crystal, system, functional, remark, smaller reactive Si-O separation at the transition state [Å], longer of the two reacting Si-O distances at the TS [Å], "shortest reacting Hf–O bond distance in the transition-state structure, of 3 [Å]", "transition-state Hf···O separation, maximum of 3 reacting pairs [Å]"
a-SiO₂ slab with 4.1 surface OH per nm², "reaction O-[C3H9Si]* + Hf(NO3)4 → O-Hf(NO3)3* + [C3H9Si]NO3 at a full inhibitor layer of (dimethylamino)trimethylsilane (bound by SiMe3(NMe2) + H* → SiC3H9* + C2H7N; 2.8 per nm²), 1.45 nm² cell", r2SCAN+rVV10, one patch of a glass that a learned potential made; the slab has a lower form, 2.00, 2.40, 2.09, 3.31